Computed values

When diffusion of the pair of substitutional Ru and a vacancy on Al sites along the Σ5 (310)[001] symmetric tilt grain boundary in L12 Al3Sc is calculated with PBEsol (remark: not checked against measurements), the point-defect segregation energy from bulk Al3Sc (negative if exothermic) is -2.56 eV.